{"formula": "La4GePTe2", "sg": "P2/m", "case": "sulfur substituting for phosphorus, 1 out of 4", "xc": "r²SCAN", "substitution energy E_sub [eV]": -1.09}
{"formula": "BaB2VO6", "sg": "R-3", "xc": "HISS", "remark": "doubtful", "calculated maximum gap around the Fermi energy [eV]": 3.863}
{"formula": "PdNi2B", "sg": "Cmcm", "case": "(001) surface, 10.0 Å film", "xc": "PBEsol", "WF [eV]": 4.25}
{"formula": "intermetallic Ba2ZnAl2", "sg": "Immm", "xc": "vdW-DF", "remark": "doubtful: it includes the strain energy of another functional's geometry", "E_form [eV atom⁻¹]": -0.28}
{"formula": "(010)-oriented intermetallic PdNi3 surface", "sg": "C2/m", "case": "3.9 Å thick film", "xc": "LDA", "net magnetic moment μ [μB per atom]": 0.66}
{"formula": "(10-10)-oriented intermetallic Y2IrGa3 surface", "sg": "P63/mmc", "case": "4.7 Å thick film", "xc": "HSE06", "DOS within ~0.2 eV of E_F [states/eV per atom]": 0.514}
{"formula": "Hf2Ta2Se7Te", "sg": "Pm", "case": "Bi substituting for Se (site 5 of 7), 1 in 14", "xc": "HSE06+D3(BJ)", "substitution energy E_sub [eV]": 2.33}
{"formula": "BaSrGa2Al2", "sg": "P4mm", "xc": "LDA", "DOS within ~0.4 eV of E_F [states/eV per atom]": 0.354}
{"formula": "intermetallic SrZn2Al6", "sg": "P4/mmm", "case": "neutral strontium on the aluminum site (site 1 of 3), 36-atom host supercell, chemical potentials taken from the elemental phases", "xc": "SevenNet-0 (machine-learned potential)", "formation enthalpy [eV]": 0.45}
{"formula": "ZnTe (zinc telluride)", "sg": "P-3m1", "case": "neutral hydrogen in an interstitial position, in the zinc-rich limit, using a cell of 36 atoms", "xc": "r2SCAN+D3(BJ)", "remark": "doubtful", "formation enthalpy [eV]": 1.90}
{"formula": "Mg2MnO3 (magnesium manganese oxide)", "sg": "C2/m", "case": "lithium substituting for magnesium, 1 out of 8", "xc": "HSE06", "calculated highest occupied to lowest unoccupied eigenvalue gap [eV]": 2.137, "net spin magnetic moment per cell [Bohr magnetons]": 1, "largest atomic spin magnetic moment [Bohr magnetons]": 4.376}
{"formula": "Ca6FeN5 (calcium iron nitride)", "sg": "P63/mcm", "case": "neutral fluorine in an interstitial position, 24-atom simulation cell", "xc": "HISS", "net spin magnetic moment per cell [Bohr magnetons]": 5, "largest atomic spin magnetic moment [Bohr magnetons]": 2.483}
{"formula": "Ga3NAs2", "sg": "C2221", "case": "neutral nitrogen vacancy, 24-atom host supercell, chemical potentials taken from the elemental phases", "xc": "HSE06", "remark": "doubtful: it includes the strain energy of another functional's geometry", "formation enthalpy [eV]": 2.18}
{"formula": "Ni2Si (dinickel silicide)", "sg": "Pmmn", "xc": "HSE06", "DOS within ~0.4 eV of E_F [states/eV per atom]": 0.242}
{"formula": "YNi6Ge6", "sg": "P6/mmm", "xc": "PBEsol", "remark": "without LO-TO splitting", "top zone-centre optical mode [1/cm]": 326}
{"formula": "intermetallic Y2Au", "sg": "Pnma", "case": "palladium substituting for gold, 1 out of 8", "xc": "r2SCAN-L", "DOS within ~0.4 eV of E_F [states/eV per atom]": 0.883}